DFT results

formula, space group, case, functional, result
PdMgTe, "F-43m, no. 216", -, PBEsol, bulk modulus B_0 86 GPa
Rb4HClBr2, "P2/m, no. 10", under uniaxial strain of -2% in the [001] direction, r²SCAN+D4, calculated electronic band gap 4.07 eV